First-principles data

## Ba2SrCa in P4/mmm, La substituting for Sr, 1 in 8
r²SCAN results
lattice constant a: 6.830 Å
lattice constant c: 4.850 Å
mean distance from the doped site to its 8 nearest neighbours: 4.076 Å
change in volume per atom: -1.655 %